DFT results

We ran PBE0-D3(BJ)//ωB97X-D3(BJ) on the splitting of a free SiCl₃(OH) molecule into neutral SiCl₂(OH) and Cl fragments (remark: not checked against measurements) and found that its bond dissociation energy at 0 K is 4.68 eV. When the loss of PF₃ from Ru(PF₃)₂ to give Ru(PF₃) in the gas phase is calculated with PBE0-D3(BJ)//ωB97X-D3(BJ) (remark: not checked against measurements; a ground state's spin is unsure), the bond dissociation energy at 0 K is 1.73 eV.